Calculated properties

rev-vdW-DF2 run on (11-20) LaPt4CuGa2 surface (R-3m, No. 166), 6.4 Å film (remark: doubtful: it includes the strain energy of another functional's geometry) finished: surface energy = 1.5 J/m²
GGA-PBEsol run on Nb2Pd (I4/mcm), (100) surface, 6.3 Å film finished: surface energy = 2.2 J/m²
LDA run on (11-20) CsScCdCl6 surface (P312, No. 149), 10.0 Å film (remark: doubtful: it includes the strain energy of another functional's geometry) finished: surface energy = 0.3 J/m²
r²SCAN run on (100) LiCaBi surface (Pnma, No. 62), 11.5 Å film finished: surface energy = 0.9 J/m²
HSE12s run on RbLiCl2 (P4/nmm), (100) surface, 11.8 Å film (remark: doubtful: it includes the strain energy of another functional's geometry) finished: surface energy = 0.2 J/m²
r²SCAN run on W3Ag (Immm), (010) surface, 8.8 Å film finished: surface energy = 2.6 J/m²
r²SCAN run on CsBaIrH6 (F-43m), (110) surface, 8.8 Å film finished: surface energy = 0.3 J/m²
r2SCAN+SOC run on (11-20) KPbP surface (P6_3mc, No. 186), 8.3 Å film (remark: doubtful: it includes the strain energy of another functional's geometry) finished: surface energy = 0.5 J/m²
r2SCAN+D3(BJ) run on V2RhPd2 (I4/mmm), (001) surface, 9.4 Å film (remark: doubtful: it includes the strain energy of another functional's geometry) finished: surface energy = 1.8 J/m²
r²SCAN run on (100) ordered Cd0.2Zn0.8S0.2Se0.8 surface (I-4m2, No. 119), 8.0 Å film finished: surface energy = 0.4 J/m²
r²SCAN run on (110) LaScGa2 surface (Fm-3m, No. 225), 10.0 Å film finished: surface energy = 1.0 J/m²
r²SCAN run on rubidium hexachlorotellurate(IV) (Rb2TeCl6) (I4/m, No. 87), (101) facet, 11.8 Å film finished: surface energy = 0.1 J/m²
PET-OMat-S (machine-learned potential) run on (11-20) MgZn2N2 surface (P-3m1, No. 164), 8.3 Å film finished: surface energy = 1.5 J/m²
r²SCAN run on (100) RhPd3 surface (I4/mmm, No. 139), 3.9 Å film (remark: doubtful: it includes the strain energy of another functional's geometry) finished: surface energy = 1.9 J/m²
HSE run on La2ScAg (P4mm), (110) surface, 10.0 Å film (remark: doubtful: it includes the strain energy of another functional's geometry) finished: surface energy = 0.7 J/m²
GGA-PBEsol run on (111) Cs2ThCl6 surface (Fm-3m, No. 225), 6.2 Å film finished: surface energy = 0.0 J/m²